When an O atom (bonded to 3 In and 1 Ga; 3.57 Å from the defect) at interstitial H (charge +1; as a hydroxyl; nearest metals In at 2.6 Å, In at 2.7 Å, In at 2.8 Å, Ga at 2.9 Å and In at 3.5 Å) in amorphous In-Ga-O with In:Ga = 3:1 is calculated with DFT (r2SCAN) (remark: not checked against measurements; a learned potential made the glass; without the cell's charged background, about 0.2 eV higher per unit of positive charge; with the core hole its sign may differ), the initial-state ΔBE(O 1s) vs. the O mean in the defect-free film is 0.66 eV and the O 1s binding energy shift without final-state effects, relative to the same atom in the absence of the defect is 0.24 eV.
We ran r2SCAN+rVV10 on the clean GaN(10-10) surface with an adsorbed Al_4 cluster (lowest-energy 3D or upright configuration) and found that its minimum Al-Al interatomic distance in the cluster is 2.46 Å, its closest contact with a surface N atom is 1.84 Å, its Q_Bader of the cluster is 2.25 e, its cluster-projected net spin moment, Hirshfeld scheme is 0.0 Bohr magnetons and its cluster/support interaction energy with the isolated cluster kept at its adsorbed geometry (positive for attraction) is 6.67 eV.
We ran HSE06 ΔSCF on r2SCAN+rVV10 geometries on an I atom (bonded to Hf; one of 2 alike) of intact adsorbed HfI4 on unpassivated silicon (100) in the p(2×2) tilted-dimer structure (surface coverage 0.85 nm⁻²) (remark: not checked against measurements) and found that its I 3d5/2 core-electron binding energy shift (ΔCEBE) relative to I bound to Hf in an isolated HfI4 molecule is -2.36 eV.
When an interstitial Sr atom in OSG (SiCOH) with two methyl groups per three Si atoms (charge state 0, averaged over the lowest-energy site in each cell) is calculated with DFT (r2SCAN) (remark: this method missed its lab check; the glass is a bond-switching model), the nearest-neighbour distance from Sr is 2.32 Å.